First-principles data

crystal	space group	system	method	remark	result
Sc3ZrO	Pm-3m	-	hybrid DFT (HSE06)	-	average DOS within approximately ±0.4 eV of the Fermi level 1.076 states/eV per atom
monoclinic ferrous pyrophosphate (Fe2P2O7)	C2/m, No. 12	(010)-oriented surface, slab thickness = 12.0 Å	optB88-vdW	doubtful: it includes the strain energy of another functional's geometry	E_surf 0.73 J m-2
orthorhombic Al5PSb4	Imm2, No. 44	-	PET-MAD-S 1.6 (machine-learned potential)	-	E_f -0.32 eV per atom
Co3NiSiGe	Pmn21	neutral Ni-on-Co antisite (next to 5 Co, 3 Ge, 3 Ni and 2 Si), 24-atom cell	DFT (r2SCAN)	-	mean outward displacement of first-shell atoms from the defect site 0.002 angstrom; maximum host-atom displacement 0.027 angstrom
orthorhombic LaPSe	Pnma, No. 62	-	PET-OMAD-S+D3(BJ) (machine-learned potential)	-	Debye characteristic temperature from elastic data 238.2 K
trigonal LaRuSbO6	P312, No. 149	(11-20)-oriented surface, slab thickness = 7.9 Å	DFT (r2SCAN)	-	electron affinity χ 4.95 eV
Zr3Fe2Ir	P4/mmm	(110) surface, 4.5 Å film	HISS	doubtful	magnetic moment per atom 0.39 Bohr magnetons per atom
monoclinic CsKMgPb	Pm, No. 6	Sb(Pb) defect, 1 out of 12	GAM	-	calculated energy gap between occupied and unoccupied states 0.000 eV
monoclinic KNa2PO3S	Cm, No. 8	Cl(S) defect, 1 out of 4	DFT (PBEsol)	-	net spin magnetization integrated over the cell 1 μB; largest on-site spin moment 0.139 μB
tetragonal Ta3W2Mo	P4/mmm, No. 123	-	DFT (PBEsol)	without LO-TO splitting	highest Γ-point phonon frequency 230 1/cm
tetragonal SnGe4SiN8	I-4, No. 82	-	DFT (PBEsol)	-	calculated maximum gap around the Fermi energy 1.683 eV; calculated energy gap between occupied and unoccupied states 1.683 eV
VNb2TaO8	Imm2	-	DFT (PBEsol)	not the ground state; doubtful	Voigt–Reuss–Hill shear modulus 87.44 GPa; E_VRH 231.6 GPa; VRH Poisson's ratio 0.324; polycrystalline longitudinal sound velocity 7.091 km s⁻¹; transverse wave speed cT in a polycrystalline solid 3.615 km s⁻¹; Debye characteristic temperature from elastic data 537.7 K